| compound | system | functional | remark | result |
|---|---|---|---|---|
| gaseous tricarbonyl(1,3-cyclohexadiene)ruthenium (Ru(chd)(CO)3) | C atom (bonded to 2 H and 2 C; one of 2 alike), isolated molecule | r2SCAN+rVV10 | - | min. C-H bond distance 1.09 Å; largest bond length d(C–H) 1.10 Å; smallest bond length d(C–C) 1.51 Å; longest C–C bond 1.54 Å |
| gaseous (3-dimethylaminopropyl)dimethylindium (InMe2(dmp)) | C atom (bonded to 3 H and N; one of 2 alike), isolated molecule | r2SCAN+rVV10 | - | min. C-H bond distance 1.09 Å; largest bond length d(C–H) 1.10 Å; bond length d(C-N) 1.47 Å |
| bare (110)-oriented tungsten surface | C atom (in C6H15NSi; bonded to 2 H and C, and to 2 W of the surface) of reacted SiH3(NiPr2) (split into C6H16NSi (on W) and H (on W)), coverage 0.88 × 10¹⁴ cm⁻² | r2SCAN+rVV10 | other products may be lower | min. C-H bond distance 1.10 Å; largest bond length d(C–H) 1.15 Å; bonded C–C distance 1.54 Å; min. C-W bond length (to surface) 2.29 Å; largest C(adsorbate)–W(surface) bond distance 2.43 Å; height above the topmost non-hydrogen atom of the adsorbate-free surface 2.0 Å |
| α-cristobalite SiO2(101) slab with single (Q3) silanols at a coverage of 4.9 nm⁻² | C atom (in C3H10HfNO2; bonded to 2 H, N and C) of the adsorbed product of the step O-Hf(NEtMe)2(OH)* + H2O → O-Hf(NEtMe)(OH)2* + HNEtMe (earlier: Hf(NEtMe)4 binds at O-H and loses NEtMe as HNEtMe, then H2O replaces the grafted group's NEtMe with OH, releasing HNEtMe), coverage 0.61 × 10¹⁴ cm⁻² | r2SCAN+rVV10 | the product may have lower forms | min. C-H bond distance 1.09 Å; largest bond length d(C–H) 1.10 Å; bond length d(C-N) 1.46 Å; bonded C–C distance 1.53 Å; height above the topmost non-hydrogen atom of the adsorbate-free surface 3.8 Å |
| hydroxylated m-HfO2(-111) with terminal and bridging OH coverages of 2.3 and 2.3 nm⁻² | C atom (in C4H12HfN2; bonded to 3 H and N; one of 4 alike) of the adsorbed product of the step O-H* + O-Hf(NMe2)3* → (O)2Hf(NMe2)2* + HNMe2 (earlier: Hf(NMe2)4 binds at O-H and loses NMe2 as HNMe2), coverage 0.76 × 10¹⁴ cm⁻² | r2SCAN+rVV10 | the product may have lower forms | min. C-H bond distance 1.09 Å; largest bond length d(C–H) 1.10 Å; bond length d(C-N) 1.45 Å; height above the topmost non-hydrogen atom of the adsorbate-free surface 2.4 Å |
| Mo(110)-(2×1)-O (θ = 1/2, 3-fold hollow sites) | C atom (bonded to 3 H and N; C-N 1.45 Å) of intact adsorbed HfCp(NMe2)3, coverage 0.89 × 10¹⁴ cm⁻² | r2SCAN+rVV10 | at best metastable, as a reacted form is lower | min. C-H bond distance 1.08 Å; largest bond length d(C–H) 1.10 Å; height above the topmost non-hydrogen atom of the adsorbate-free surface 2.6 Å |
| hydroxyl-covered wurtzite-type ZnO(0001) bearing 5.6 bridge-bonded OH groups per square nanometer | C atom (in C2H5Zn; bonded to 3 H and C) of the adsorbed product of the step O-H* + ZnEt2 → O-ZnEt* + C2H6, coverage 0.92 × 10¹⁴ cm⁻² | r2SCAN+rVV10 | the slab has an unscreened polarization field; the product may have lower forms | min. C-H bond distance 1.09 Å; largest bond length d(C–H) 1.10 Å; bonded C–C distance 1.53 Å; height above the topmost non-hydrogen atom of the adsorbate-free surface 2.1 Å |
| bare (0001)-oriented ruthenium surface | C atom (bonded to 3 H and Hf; one of 2 alike) of intact adsorbed HfCp2Me2, coverage 0.99 × 10¹⁴ cm⁻² | r2SCAN+rVV10 | at best metastable, as a reacted form is lower | min. C-H bond distance 1.09 Å; largest bond length d(C–H) 1.10 Å; bond length d(C-Hf) 2.23 Å; height above the topmost non-hydrogen atom of the adsorbate-free surface 5.1 Å |
| β-Si3N4(0001) surface with 6.0 NH2 and 6.0 NH groups per nm² | C atom (in C4H13N2Si; bonded to 3 H and N; one of 4 alike) of the adsorbed product of the step N-H* + SiH(NMe2)3 → N-SiH(NMe2)2* + HNMe2, coverage 0.67 × 10¹⁴ cm⁻² | r2SCAN+rVV10 | the product may have lower forms | min. C-H bond distance 1.09 Å; largest bond length d(C–H) 1.10 Å; bond length d(C-N) 1.45 Å; height above the topmost non-hydrogen atom of the adsorbate-free surface 4.1 Å |
| Ge(100)-(2×1):H with H–Ge–Ge–H dimers | C atom (in C2H6N; bonded to 3 H and N; one of 2 alike) of the adsorbed product of the step Ge-H* + SiMe3(NMe2) → Ge-NMe2* + SiHMe3, coverage 0.78 × 10¹⁴ cm⁻² | r2SCAN+rVV10 | the product may have lower forms | min. C-H bond distance 1.09 Å; largest bond length d(C–H) 1.10 Å; bond length d(C-N) 1.45 Å; height above the topmost non-hydrogen atom of the adsorbate-free surface 2.7 Å |
| clean (110)-oriented NiAl surface | C atom (bonded to 2 H, C and Ga; C-C 1.52 Å, C-Ga 2.10 Å; one of 2 alike) of intact adsorbed GaEt3, coverage 1.08 × 10¹⁴ cm⁻² | r2SCAN+rVV10 | at best metastable, as a reacted form is lower | min. C-H bond distance 1.10 Å; largest bond length d(C–H) 1.11 Å; height above the topmost non-hydrogen atom of the adsorbate-free surface 2.6 Å |
| pristine (0001) facet of α-phase Al2O3 | C atom (in C4H10Ga; bonded to 2 H, C and Ga, and to Al of the surface) of reacted GaEt3 (split into C4H10Ga (on Al and O) and C2H5 (on Al)), coverage 0.73 × 10¹⁴ cm⁻² | r2SCAN+rVV10 | other products may be lower | min. C-H bond distance 1.09 Å; largest bond length d(C–H) 1.12 Å; bonded C–C distance 1.54 Å; bond length d(C-Ga) 2.29 Å; distance from adsorbate C to the bonded surface Al atom 2.08 Å; height above the topmost non-hydrogen atom of the adsorbate-free surface 2.4 Å |
| bare (111)-oriented iridium surface | C atom (in C3H9Si; bonded to 3 H and Si; one of 3 alike) of reacted SiHMe3 (split into C3H9Si (on Ir) and H (on Ir)), coverage 0.98 × 10¹⁴ cm⁻² | r2SCAN+rVV10 | other products may be lower | min. C-H bond distance 1.09 Å; largest bond length d(C–H) 1.10 Å; bond length d(C-Si) 1.88 Å; height above the topmost non-hydrogen atom of the adsorbate-free surface 3.3 Å |
| bare (111)-oriented rhodium surface | C atom (bonded to 3 H and Al, and to Rh of the surface) of intact adsorbed AlMe2(OiPr), coverage 1.01 × 10¹⁴ cm⁻² | r2SCAN+rVV10 | partly dissociated, with a bond stretched by over 18%; at best metastable, as a reacted form is lower | min. C-H bond distance 1.09 Å; largest bond length d(C–H) 1.11 Å; bond length d(C-Al) 2.33 Å; distance from adsorbate C to the bonded surface Rh atom 2.14 Å; height above the topmost non-hydrogen atom of the adsorbate-free surface 2.2 Å |
| bare GaAs(110) | C atom (in C2H6Ga; bonded to 3 H and Ga; one of 2 alike) of reacted GaMe3 (split into C2H6Ga (on As) and CH3 (on Ga)), coverage 0.74 per nm² | r2SCAN+rVV10 | other products may be lower | min. C-H bond distance 1.09 Å; largest bond length d(C–H) 1.10 Å; bond length d(C-Ga) 1.96 Å; height above the topmost non-hydrogen atom of the adsorbate-free surface 1.9 Å |
| bare monoclinic ZrO2(-111) | C atom (in C2H6N; bonded to 3 H and N; one of 2 alike) of the adsorbed product of the step Hf(NMe2)4 → Hf(NMe2)3* + NMe2*, coverage 0.75 per nm² | r2SCAN+rVV10 | the product may have lower forms | min. C-H bond distance 1.09 Å; largest bond length d(C–H) 1.10 Å; bond length d(C-N) 1.45 Å; height above the topmost non-hydrogen atom of the adsorbate-free surface 2.1 Å |